{"compound": "Sc2ZrTiAg8", "space_group": "I4/mmm", "method": "AM05", "near-Fermi-level density of states (DOS, window half-width ≈ 0.4 eV) [states/eV per atom]": 0.511, "DOS spin polarization near E_F [%]": 10.12, "maximum local spin moment [Bohr magnetons]": 0.688}
{"compound": "yttrium dialuminide", "space_group": "P63/mmc", "method": "vdW-DF-cx", "remark": "doubtful: the average over energy may be far from the value at the Fermi level itself, and can even change the other way", "near-Fermi-level density of states (DOS, window half-width ≈ 0.4 eV) [states/eV per atom]": 0.574}
{"compound": "LaRuCo2", "space_group": "C2/m", "method": "AM05", "near-Fermi-level density of states (DOS, window half-width ≈ 0.4 eV) [states/eV per atom]": 1.151, "DOS spin polarization near E_F [%]": -30.95, "maximum local spin moment [Bohr magnetons]": 1.088}
{"compound": "Sn4SSe7", "space_group": "P3m1", "system": "on the lattice of Pt4SSe7", "method": "optB86b-vdW", "near-Fermi-level density of states (DOS, window half-width ≈ 0.4 eV) [states/eV per atom]": 0.159}
{"compound": "Ta2NbCN2", "space_group": "Ama2", "system": "on the lattice of Ta2VCN2", "method": "r2SCAN", "near-Fermi-level density of states (DOS, window half-width ≈ 0.4 eV) [states/eV per atom]": 0.223}
{"compound": "CoV", "space_group": "Pm-3m", "method": "r²SCAN-L", "near-Fermi-level density of states (DOS, window half-width ≈ 0.4 eV) [states/eV per atom]": 0.868, "DOS spin polarization near E_F [%]": 71.27, "maximum local spin moment [Bohr magnetons]": 1.330}
{"compound": "Sc4Ti4SiGe3", "space_group": "I4mm", "method": "PBEsol", "near-Fermi-level density of states (DOS, window half-width ≈ 0.4 eV) [states/eV per atom]": 0.897, "highest phonon frequency at q = 0 for the cell used in the calculation [cm^-1]": 327.3, "ΔH_mix relative to ScTiSi (P4/nmm) and ScTiGe (P4/nmm) [meV/atom]": -0.111}
{"compound": "NbWMoS6", "space_group": "Cm", "method": "LDA", "near-Fermi-level density of states (DOS, window half-width ≈ 0.4 eV) [states/eV per atom]": 0.330}
{"compound": "Ir2PdGa3", "space_group": "P4/mmm", "method": "HSE06", "near-Fermi-level density of states (DOS, window half-width ≈ 0.4 eV) [states/eV per atom]": 0.194}
{"compound": "La4Ni3Ir", "space_group": "Pm", "method": "PBEsol", "near-Fermi-level density of states (DOS, window half-width ≈ 0.4 eV) [states/eV per atom]": 1.166, "modulus of rigidity (Hill average) [GPa]": 9.31, "aggregate Young's modulus Y (VRH) [GPa]": 25.84, "highest phonon frequency at q = 0 for the cell used in the calculation [cm^-1]": 274.9, "ΔH_mix relative to LaIr (R-3m) and LaNi (R-3m) [meV/atom]": -12.17, "Poisson's ratio (Voigt–Reuss–Hill average)": 0.388}
{"compound": "rock-salt hafnium nitride", "space_group": "Fm-3m", "method": "HSE03", "near-Fermi-level density of states (DOS, window half-width ≈ 0.4 eV) [states/eV per atom]": 0.269, "highest phonon frequency at q = 0 for the cell used in the calculation [cm^-1]": 516.5}
{"compound": "Ti2SeO", "space_group": "P-62m", "method": "r2SCAN", "near-Fermi-level density of states (DOS, window half-width ≈ 0.4 eV) [states/eV per atom]": 0.236, "highest phonon frequency at q = 0 for the cell used in the calculation [cm^-1]": 427.4}